Calculated properties

| Compound | Space group | System | Theory | Remark | Result | measured |
|---|---|---|---|---|---|---|
| cesium rubidium gold bromide CsRb5Au2Br4 | C2/m, monoclinic | - | DFT-PBEsol | - | mean clamped-ion dielectric constant 2.990; directionally averaged long-wavelength refractive index 1.729 | - |
| indium hafnium bromide In2HfBr6 | C2/m, monoclinic | - | DFT-PBEsol | - | mean clamped-ion dielectric constant 5.143; directionally averaged long-wavelength refractive index 2.268 | - |
| strontium zinc oxide Sr2ZnO3 | Pnma, orthorhombic | +2% biaxial strain in the (100) plane, other dimensions held | r2SCAN+D3(BJ) | - | mean clamped-ion dielectric constant 3.764; directionally averaged long-wavelength refractive index 1.940 | - |
| HgMg2SSe2 | P3m1, trigonal | - | DFT-PBEsol | doubtful | mean clamped-ion dielectric constant 6.891; directionally averaged long-wavelength refractive index 2.625 | - |
| AlAgSeS | P3m1, trigonal | - | DFT-PBEsol | doubtful | mean clamped-ion dielectric constant 9.044; directionally averaged long-wavelength refractive index 3.007 | - |
| CsICl2 | P63/mmc, hexagonal | on the lattice of RbICl2 | r2SCAN+D4 | - | mean clamped-ion dielectric constant 2.556; directionally averaged long-wavelength refractive index 1.599; optical birefringence (extraordinary minus ordinary) 0.399 | unstrained CsICl2 (R-3m): refractive index = 1.611 (at 589 nm, in the basal plane) |
| AgBC4P2N2 | Cmm2, orthorhombic | - | AM05 | - | mean clamped-ion dielectric constant 3.205; directionally averaged long-wavelength refractive index 1.790 | - |
| Be2CdS2Se | Cmc21, orthorhombic | - | DFT-r2SCAN | - | mean clamped-ion dielectric constant 5.613; directionally averaged long-wavelength refractive index 2.369 | - |
| strontium palladium oxide SrPdO3 | C2/m, monoclinic | -1% biaxial strain in the (010) plane | r2SCAN+D3(BJ) | - | mean clamped-ion dielectric constant 5.463; directionally averaged long-wavelength refractive index 2.337 | - |
| BaClBr | P4/nmm | - | DFT-r2SCAN | - | mean clamped-ion dielectric constant 2.932; directionally averaged long-wavelength refractive index 1.712; optical birefringence (extraordinary minus ordinary) -0.006 | - |
| scandium tantalum oxide ScTaO4 | C2/c, monoclinic | - | DFT-PBEsol | - | mean clamped-ion dielectric constant 5.367; directionally averaged long-wavelength refractive index 2.317 | - |
| BiSb3O8 | C2, monoclinic | - | DFT-PBEsol | - | mean clamped-ion dielectric constant 5.563; directionally averaged long-wavelength refractive index 2.359 | - |
| strontium phosphide SrP4 | P21/c, monoclinic | - | HLE16 | - | mean clamped-ion dielectric constant 6.335; directionally averaged long-wavelength refractive index 2.517 | - |
| Al3AsSb2 | I-4m2, tetragonal | - | DFT-PBEsol | doubtful | mean clamped-ion dielectric constant 11.62; isotropic average of the lattice thermal conductivity tensor at 300 K 28.07 W m⁻¹ K⁻¹; phonon thermal conductivity perpendicular to the c-axis at 300 K 30.71 W m⁻¹ K⁻¹; orientation-averaged phonon thermal conductivity at 300 K for isotopically pure material 28.56 W m⁻¹ K⁻¹; directionally averaged long-wavelength refractive index 3.410 | - |
| sodium lithium actinium phosphide NaLi2AcP2 | P-3m1, trigonal | - | DFT (LDA) | doubtful | mean clamped-ion dielectric constant 10.59; directionally averaged long-wavelength refractive index 3.254 | - |
| Na2AuPO4 | I-42m, tetragonal | - | r2SCAN+D3(BJ)-ATM | - | mean clamped-ion dielectric constant 3.385; directionally averaged long-wavelength refractive index 1.840 | - |